Simulation summary

[HSE06-D3(BJ)//r2SCAN+rVV10] amorphous Si3N4 slab bearing 4.3 NH2 and 4.3 NH per square nanometer of surface, etch step (*N)SiF3 + HF(g) → *NH + SiF4(g) (HF breaking the last Si-N back bond; once the site has reacted with 2 HF), Si site with initial Si-F bond lengths of 1.58, 1.58 and 1.58 Å and Si-N of 1.67 Å, cleavage of the 1.67 Å bond, 1.16 nm² surface cell (remark: not checked against measurements; its edge-sharing tetrahedra may be unusually reactive; one patch of a glass that a learned potential made; one site of one small amorphous model; the surface is metastable, as it has a lower form): ΔE (separated reactants → separated products) = 0.03 eV, reaction energy before product desorption (relative to isolated reactants) = -0.34 eV, desorption energy E_des of the volatile product = 0.38 eV
[HSE06 on r2SCAN geometries] amorphous indium zinc oxide with an atomic In:Zn ratio of 1:1, O atom (bonded to 3 In and 1 Zn; 2.95 Å from the defect) at an O vacancy with one H 2.0 Å away (charge -1; as H on metal; the missing O was bonded to 3 In and 1 Zn; the metals nearest to the vacant site are Zn at 1.5 Å, In at 2.0 Å, In at 2.3 Å, In at 2.8 Å and In at 3.0 Å) (remark: such values missed their lab check; a learned potential made the glass; it may ionize in a larger cell; metals trap two of the electrons, and in HSE06 such forms are almost never as stable as charge +1): ¹⁷O quadrupole coupling C_Q (eQV_zz/h) = -1.08 MHz